formula  symmetry  system  functional  remark  result
MgZn5S6  C222  -  DFT-PBEsol  -  hole mass (harmonic mean over directions) 0.399 m_e; median energy of the optical transitions 6.192 eV
ordered Al0.8Ga0.2N  I-4  -  DFT-PBEsol  -  hole mass (harmonic mean over directions) 0.614 m_e; shear modulus (Hill average) 116.3 GPa; Young's modulus (Hill average) 292.1 GPa; elastic constant C11 323.8 GPa; elastic constant C12 117.0 GPa
CsRbLa2O4  P-6m2  -  rMGGAC  -  hole mass (harmonic mean over directions) 1.703 m_e; median energy of the optical transitions 9.267 eV
C20H17ClN2O4  P1  pressurized to 3 GPa  rVV10  doubtful  hole mass (harmonic mean over directions) 2.465 m_e
Ag2Al2SeS3  C2  -  HSEsol  doubtful  hole mass (harmonic mean over directions) 0.667 m_e
FeSn2TaO8  Immm  -  DFT-r2SCAN  not the ground state; doubtful  hole mass (harmonic mean over directions) 2.214 m_e
scandium oxyiodide  C2/m  under biaxial strain of -1% in the (100) plane  DFT (LDA)  -  hole mass (harmonic mean over directions) 0.695 m_e
CdHfN2  I41/amd  -  TM  -  hole mass (harmonic mean over directions) 0.597 m_e
wolframite-type GaTaO4  P2/c  +1% biaxial strain in the (010) plane  DFT-HSE06  doubtful  hole mass (harmonic mean over directions) 3.959 m_e
coesite (silica)  C2/c  under biaxial strain of -1% in the (100) plane  mBJ  -  hole mass (harmonic mean over directions) 3.735 m_e
ordered In0.25Ga0.75S  R3m  pressurized to 8 GPa  MS0  -  hole mass (harmonic mean over directions) 0.386 m_e
Na3Ba3As2Bi  P-62m  pressurized to 1.5 GPa  DFT-PBEsol  -  hole mass (harmonic mean over directions) 0.217 m_e